First-principles data

Sc6ZrSe8 [I4/mmm], S substituting for Se (6-fold site), 1 in 16; GGA-PBEsol; density of states within about 0.4 eV of the Fermi level: 0.504 states/eV per atom
Bi3Pd12Pt [P4/mmm], neutral Pt antisite on the Bi site (site 2 of 2), 32 atoms/cell; r²SCAN+SOC; density of states within about 0.4 eV of the Fermi level: 0.851 states/eV per atom
Ag2Ba [Cmmm], Zn substituting for Ag, sublattice concentration 1/16; HSE12 (remark: doubtful); density of states within about 0.4 eV of the Fermi level: 0.360 states/eV per atom
MgNZr3 [Cmcm], Ta substituting for Zr (15-fold site), sublattice concentration 1/18; r²SCAN; density of states within about 0.4 eV of the Fermi level: 0.597 states/eV per atom
Au4Ba2MgSi3 [P-4m2], As substituting for Si (4-fold site), sublattice concentration 1/12; HISS; density of states within about 0.4 eV of the Fermi level: 0.327 states/eV per atom
Ti10CuSb5 [C2], neutral Ti vacancy (6-fold site), 32-atom cell; HSE; density of states within about 0.4 eV of the Fermi level: 0.569 states/eV per atom
Zr5ZnSn3 [P63/mcm], Al substituting for Zn, 1 in 4; GGA-PBEsol; density of states within about 0.4 eV of the Fermi level: 0.685 states/eV per atom
Ni2SnTi2 [P42/mnm]; LDA; density of states within about 0.4 eV of the Fermi level: 0.640 states/eV per atom
N2SZr3 [P63/mmc], neutral native N interstitial, 48 atoms/cell; LDA; density of states within about 0.4 eV of the Fermi level: 0.342 states/eV per atom
AgCa4Mg [P4/mmm], In substituting for Mg, dopant: In, 25%; optB88-vdW; density of states within about 0.4 eV of the Fermi level: 0.868 states/eV per atom
Au3CaY2 [P4/mmm], Pt substituting for Au (14-fold site), sublattice concentration 1/12; LDA; density of states within about 0.4 eV of the Fermi level: 0.613 states/eV per atom
GeP2Zr4 [P21/m], neutral Zr antisite on the Ge site, 28 atoms/cell; GGA-PBEsol; density of states within about 0.4 eV of the Fermi level: 0.577 states/eV per atom
Al5Co2 [P63/mmc], neutral Al antisite on the Co site (6-fold site), 28 atoms/cell; LAK; density of states within about 0.4 eV of the Fermi level: 0.301 states/eV per atom
Hf5Zn2Al [Fmmm]; GGA-PBEsol (remark: doubtful: it relaxed to a cell whose proportions differ from the given one's by over 8%); density of states within about 0.4 eV of the Fermi level: 0.781 states/eV per atom
CaMg6Zn6 [P6/mmm], neutral vacancy on the Mg sublattice (12-fold site), 39 atoms/cell; GGA-PBEsol; density of states within about 0.4 eV of the Fermi level: 0.355 states/eV per atom
Se2V [P63/mmc], neutral N interstitial, 36 atoms/cell; rVV10; density of states within about 0.4 eV of the Fermi level: 0.542 states/eV per atom; spin polarisation near the Fermi level: 4.54 %; net spin moment of the cell: 6.936 μB; largest spin moment on one atom: 0.877 μB